## thermal ALD of CuAl2 on Al/Cu-terminated θ-CuAl2(101) from [Cu(Me-amd)]2, then Al(CH3)3, doses: 10 Pa for 2 s then 100 Pa for 10 s, with 5 s purges, Me-amd: N,N'-dimethylacetamidinate
a mean-field microkinetic model on RPBE//rev-vdW-DF2 (worse than guessing on published processes) results
remark: this model missed its lab check; growth from the precursor alone may be false; the precursor already loosens a ligand as it lands; the model has no sink for the precursor's carbon, so any that stays limits growth; saturation is unsure, as dense layers rebuild the surface; self-limited growth, off the film's composition, with solid AlN favoured; not yet steady; growth that counts as self-limited may still rise with the dose
net GPC (Al, 300 °C): 1.9 atoms/nm²
net GPC (Cu, 300 °C): 4.0 atoms/nm²

## thermal ALD of Ni2Al3 on Al-terminated Ni2Al3(10-11) from Ni(Me-amd)2, then Al(CH3CH(CH2)CH3)3, doses: 10 Pa for 2 s then 100 Pa for 10 s, with 5 s purges, Me-amd: N,N'-dimethylacetamidinate
a mean-field microkinetic model on RPBE//rev-vdW-DF2 (worse than guessing on published processes) results
remark: this model missed its lab check; growth from the precursor alone may be false; the precursor already loosens a ligand as it lands; the model has no sink for the precursor's carbon, so any that stays limits growth; saturation is unsure, as dense layers rebuild the surface; no growth of Ni2Al3, with solid C favoured; that may be false, as this functional puts deposition too far uphill
net GPC (Al, 200 °C): 0.00 atoms/nm²
net GPC (Ni, 200 °C): 0.00 atoms/nm²
net GPC (Al, 300 °C): 0.00 atoms/nm²
net GPC (Ni, 300 °C): 0.00 atoms/nm²
net GPC (Al, 400 °C): 0.00 atoms/nm²
net GPC (Ni, 400 °C): 0.00 atoms/nm²

## thermal ALD of RuAl on Al/Ru-terminated RuAl(110) from Ru(EtCp)2, then Al(CH3CH(CH2)CH3)3, doses: 10 Pa for 2 s then 100 Pa for 10 s, with 5 s purges
a mean-field microkinetic model on r2SCAN+rVV10//rev-vdW-DF2 (worse than guessing on published processes) results
remark: this model missed its lab check; the model has no sink for the precursor's carbon, so any that stays limits growth; the slab's lower magnetic state isn't used; no growth of RuAl, with solid Al4C3 favoured; that may be false, as this functional puts deposition too far uphill
net GPC (Al, 200 °C): 0.35 atoms/nm²
net GPC (Ru, 200 °C): 0.00 atoms/nm²

## thermal ALD of ZrAl3 on Al-terminated D023-ZrAl3(110) from Zr(N(CH3)2)4, then Al(N(CH3)2)3, then H2, doses: 10 Pa for 2 s then 100 Pa for 10 s then 100 Pa for 10 s, with 5 s purges
a mean-field microkinetic model on optB88-vdW//rev-vdW-DF2 (worse than guessing on published processes) results
remark: this model missed its lab check; growth from the precursor alone may be false; the model has no sink for the precursor's carbon, so any that stays limits growth; saturation is unsure, as dense layers rebuild the surface; unlimited, CVD-like growth from an endless supply of gas, with solid ZrC favoured; the amount may depend on the film's assumed reach; the precursor alone deposits more if its residues can form a compound
net GPC (Al, 300 °C): 3.9 atoms/nm²
net GPC (Zr, 300 °C): 1.6 atoms/nm²